Calculations on a nanosheet of trigonal HfLi2Br6 [P-31m] (2 layers) with HSE06+D3 yield an electron affinity (EA) of 3.6 eV.

With SG4, we obtain for the (010) surface of CsKC2 [Pnma] (5.9 Å film) an electron affinity (EA) of 0.6 eV.

With HSE06, we obtain for the (010) surface of MgCdSSe [Pm] (18.7 Å film) an electron affinity (EA) of 3.8 eV.

Calculations on a nanosheet of monoclinic MoW2S4Te2 [Cm] (1 layer) with HSE06+D3 (remark: doubtful) yield an electron affinity (EA) of 3.0 eV.